Computed values

We ran PBEsol+U+D3(BJ)-ATM on VNbO5 (P4/nmm) and found that its lowest zone-center optical phonon frequency (negative if imaginary) is -36.56 cm-1, its mean electronic dielectric constant ε∞ is 5.479 and its polarization-averaged long-wavelength refractive index is 2.341.
When Y2SiS (P4/mmm) is calculated with DFT (r2SCAN), the lowest zone-center optical phonon frequency (negative if imaginary) is 111.6 cm-1.
We ran DFT-PBEsol on Mg3PtCu2 (P4/mmm) and found that its lowest zone-center optical phonon frequency (negative if imaginary) is 90.94 cm-1.
When Cr5Te (Cmmm) (at 8 GPa) is calculated with DFT-PBEsol, the lowest zone-center optical phonon frequency (negative if imaginary) is 89.82 cm-1.
When alpha-VIr (Cmmm) (-1.5% uniaxial strain along [100]) is calculated with DFT (LDA), the lowest zone-center optical phonon frequency (negative if imaginary) is 126.2 cm-1.
When Ag2ZnSnS4 (I-42m) (+0.5% biaxial strain in the (001) plane) is calculated with CAM-B3LYP, the lowest zone-center optical phonon frequency (negative if imaginary) is 55.05 cm-1.
We ran HSE06+D3(BJ) on ordered In0.25Al0.75Se (P63mc, No. 186) (under 3 GPa pressure) and found that its lowest zone-center optical phonon frequency (negative if imaginary) is 19.79 cm-1.
When In4AgNi (P4/mmm, No. 123) is calculated with DFT-PBEsol, the lowest zone-center optical phonon frequency (negative if imaginary) is 73.44 cm-1.
We ran SevenNet-l3i5+D3(BJ) (machine-learned potential) on BiOsBa2O6 (R-3, No. 148) (under 3 GPa pressure) (remark: not the ground state) and found that its lowest zone-center optical phonon frequency (negative if imaginary) is 52.92 cm-1.
We ran PET-MAD-S 1.6 (machine-learned potential) on Ga5InN3As3 (P3m1, No. 156) and found that its lowest zone-center optical phonon frequency (negative if imaginary) is 35.50 cm-1.
We ran PET-MAD-S 1.6 (machine-learned potential) on GeSi5C5Sn (P3m1, No. 156) (biaxially strained by -0.8% in the (0001) plane) and found that its lowest zone-center optical phonon frequency (negative if imaginary) is 79.50 cm-1.
We ran PET-MAD-S 1.6 (machine-learned potential) on Si3Ge2Sn (I-4m2, No. 119) (-2.4% [001] uniaxial strain) and found that its lowest zone-center optical phonon frequency (negative if imaginary) is 69.61 cm-1, its average κL at 300 K is 26.39 W/m-K, its lattice thermal conductivity perpendicular to the c axis at 300 K is 31.97 W/m-K and its directionally averaged lattice thermal conductivity at 300 K without isotope scattering is 29.14 W/m-K.
We ran DFT (r2SCAN) on Al5N2As2Sb (R3m) and found that its lowest zone-center optical phonon frequency (negative if imaginary) is 46.69 cm-1.
We ran SOGGA11 on ordered Cd0.75Hg0.25S0.25Te0.75 (P3m1, No. 156) and found that its lowest zone-center optical phonon frequency (negative if imaginary) is 22.83 cm-1.
When Au2HfMg (Fm-3m, No. 225) is calculated with DFT (r2SCAN), the lowest zone-center optical phonon frequency (negative if imaginary) is 68.35 cm-1.
We ran DFT (r2SCAN) on triclinic CaGe2O5 (biaxially strained by +2% in the (100) plane) and found that its lowest zone-center optical phonon frequency (negative if imaginary) is 96.85 cm-1.